Computed values

With r²SCAN, we obtain for the (11-1) surface of ZrNi3Zn9 in C2/m (no spin) a surface energy per unit area of 1.56 J m⁻².
With r²SCAN, we obtain for a (101) slab of Ti<sub>5</sub>SiSb<sub>2</sub> in I4/mcm a surface energy per unit area of 1.66 J m⁻².